With LAK on r2SCAN geometries, we obtain for an O atom (bonded to 1 In, 1 Ga and 1 Zn; 2.68 Å from the defect) at an O vacancy holding two H (charge +2; as one H on metal and a hydroxyl; the missing O was bonded to 1 Ga and 2 Zn; nearest metals Ga at 2.1 Å, Zn at 2.2 Å, Zn at 2.5 Å, Zn at 3.3 Å and Ga at 3.9 Å) in amorphous InGaZnO4 of low density (5.53 g/cm³) (remark: such values missed their lab check; a learned potential made the glass) a quadrupole coupling C_Q of ¹⁷O of 4.25 MHz.